DFT results

[r2SCAN+rVV10] clean Cu₂O(111) slab, reaction CuCl(CO)* + CO(g) → CuCl(CO)2* at a top Cu atom (originally bonded to 1 O), 1.24 nm² supercell (remark: not checked against measurements; a state may be metastable; its electronic state is in doubt): reaction energy of the ligand's uptake = -0.94 eV
[RPBE//r2SCAN+rVV10] β-phase PbF₂(111), reaction Pb(C2H5)* + F* + C2H6(g) → Pb(C2H5)2* + HF(g) at a top Pb atom (originally bonded to 7 F), 1.35 nm² supercell (remark: not checked against measurements; a state may be metastable; includes a rearrangement of the surface; may include a rearrangement of the surface): reaction energy of the ligand's uptake = 1.80 eV
[rev-vdW-DF2//r2SCAN+rVV10] In₂O₃ (bixbyite), (111) surface, no adsorbates, reaction In(OCH3)* + CH3OH(g) → In(OCH3)2* + H* (on O) at a top In atom (originally bonded to 5 O), 1.78 nm² supercell (remark: not checked against measurements; a state may be metastable): reaction energy of the ligand's uptake = -0.71 eV
[RPBE//r2SCAN+rVV10] GaF3(01-12) at its sixfold site, reaction Ga(Me2amd)2* + F* + H(Me2amd)(g) → Ga(Me2amd)3* + HF(g) (Me2amd = N,N'-dimethylacetamidinate) at a top Ga atom (originally bonded to 6 F), 2.01 nm² cell (remark: not checked against measurements; a state may be metastable): reaction energy of the ligand's uptake = 1.91 eV
[r2SCAN+rVV10] amorphous HfOF₂, reaction HfBr3* + F* + SiBr4(g) → HfBr4* + SiFBr3(g) at a top Hf atom (originally bonded to 6 F), 1.39 nm² supercell (remark: not checked against measurements; a state may be metastable; one site of one small amorphous model): reaction energy of the ligand's uptake = 0.12 eV
[r2SCAN+rVV10] bare Cr2O3(01-12), reaction Cr* + CH3COOH(g) → Cr(CH3COO)* + H* (on O) at a top Cr atom (originally bonded to 5 O), 1.32 nm² cell (remark: not checked against measurements): reaction energy of the ligand's uptake = -2.75 eV
[HSE06-D3(BJ)//r2SCAN+rVV10] bare bixbyite Y2O3(111), reaction Y(CF3COO)2* + CF3COOH(g) → Y(CF3COO)3* + H* (on O) at a top Y atom (originally bonded to 5 O), 1.94 nm² cell (remark: not checked against measurements; a state may be metastable): reaction energy of the ligand's uptake = -2.29 eV
[RPBE//r2SCAN+rVV10] fluorinated α-Al₂O₃(0001) with 10.2×10¹⁴ F/cm², reaction Al* + F* + Hacnac(g) → Al(acnac)* + HF(g) (acnac = 4-iminopent-2-en-2-olate) at a top Al atom (originally bonded to 3 F and 3 O), on a reconstructed surface, cell area 1.37 nm² (remark: not checked against measurements; the surface has many rebuilt forms, and lower ones may exist): reaction energy of the ligand's uptake = -0.94 eV
[r2SCAN+rVV10] fluorinated monoclinic ZrO2(-111), with 18.0 F per nm², reaction Zr(C2H5)3* + F* + C2H6(g) → Zr(C2H5)4* + HF(g) at a top Zr atom (originally bonded to 6 F; already out on the surface, 6.4 Å from its lattice site), in a rebuilt form of the surface, 1.33 nm² cell (remark: not checked against measurements; includes a rearrangement of the surface; the surface has many rebuilt forms, and lower ones may exist; the surface is metastable, as it has a lower form): reaction energy of the ligand's uptake = 3.23 eV
[HSE06-D3(BJ)//r2SCAN+rVV10] MgCl₂(101̄4), reaction Mg(CH3COO)* + Cl* + CH3COOH(g) → Mg(CH3COO)2* + HCl(g) at a top Mg atom (originally bonded to 5 Cl), 1.56 nm² supercell (remark: not checked against measurements): reaction energy of the ligand's uptake = -0.03 eV
[RPBE//r2SCAN+rVV10] CdF₂(111), reaction CdBr* + F* + SiBr4(g) → CdBr2* + SiFBr3(g) at a top Cd atom (originally bonded to 7 F), 1.50 nm² supercell (remark: not checked against measurements): reaction energy of the ligand's uptake = -1.11 eV
[RPBE//r2SCAN+rVV10] α-AlF3(01-12) at its sixfold site, reaction Al* + F* + SiBr4(g) → AlBr* + SiFBr3(g) at a top Al atom (originally bonded to 6 F), 1.92 nm² cell (remark: not checked against measurements): reaction energy of the ligand's uptake = 0.02 eV
[ωB97M-V//r2SCAN+rVV10] HfF₄(1̄11), reaction HfH* + F* + SiH4(g) → HfH2* + SiH3F(g) at a top Hf atom (originally bonded to 6 F), 1.78 nm² supercell (remark: not checked against measurements): reaction energy of the ligand's uptake = 1.01 eV
[ωB97M-V//r2SCAN+rVV10] SnF₄(001), reaction Sn(SCH3)* + F* + CH3SH(g) → Sn(SCH3)2* + HF(g) at a top Sn atom (originally bonded to 6 F), 1.65 nm² supercell (remark: not checked against measurements; a state may be metastable): reaction energy of the ligand's uptake = 0.33 eV
[HSE06-D3(BJ)//r2SCAN+rVV10] CoCl₂(101̄4) surface with one added formula unit of CoCl₂, reaction Co(NMe2)* + Cl* + HNMe2(g) → Co(NMe2)2* + HCl(g) at the added Co atom (originally bonded to 4 Cl), 1.49 nm² supercell (remark: not checked against measurements): reaction energy of the ligand's uptake = 0.60 eV
[HSE06-D3(BJ)//r2SCAN+rVV10] fluorinated MgO(111), with 13.1 F per nm², reaction MgCl* + F* + SiCl4(g) → MgCl2* + SiFCl3(g) at a top Mg atom (originally bonded to 3 O and 3 F), 1.22 nm² supercell (remark: not checked against measurements; a state may be metastable): reaction energy of the ligand's uptake = 0.21 eV
[ωB97M-V//r2SCAN+rVV10] CuCl(110), reaction Cu* + Cl* + Hhfac(g) → Cu(hfac)* + HCl(g) at a top Cu atom (originally bonded to 3 Cl), 1.60 nm² supercell (remark: not checked against measurements; the whole slab distorted, so it may not be the real surface): reaction energy of the ligand's uptake = 0.78 eV
[RPBE//r2SCAN+rVV10] unmodified β-Ga₂O₃(010) surface, reaction Ga(acnac)* + Hacnac(g) → Ga(acnac)2* + H* (on O) (acnac = 4-iminopent-2-en-2-olate) at a top Ga atom (originally bonded to 3 O), 1.37 nm² supercell (remark: not checked against measurements; the surface is metastable, as it has a lower form): reaction energy of the ligand's uptake = -0.78 eV
[RPBE//r2SCAN+rVV10] chlorinated monoclinic HfO2(-111), with 9.2 Cl per nm², reaction Hf* + Cl* + H2O(g) → Hf(OH)* + HCl(g) at a top Hf atom (originally bonded to 4 O and 3 Cl), 1.31 nm² cell (remark: not checked against measurements; a state may be metastable; includes the strain of a crowded layer; may include a rearrangement of the surface): reaction energy of the ligand's uptake = -1.23 eV
[rev-vdW-DF2//r2SCAN+rVV10] InF3(01-12), reaction In* + PEt3(g) → In(PEt3)* at a top In atom (originally bonded to 6 F), 1.17 nm² cell (remark: not checked against measurements): reaction energy of the ligand's uptake = -1.56 eV
[r2SCAN+rVV10] amorphous ZrF₄, reaction Zr(NH3)* + NH3(g) → Zr(NH3)2* at a top Zr atom (originally bonded to 6 F), 1.39 nm² supercell (remark: not checked against measurements; one site of one small amorphous model): reaction energy of the ligand's uptake = -1.39 eV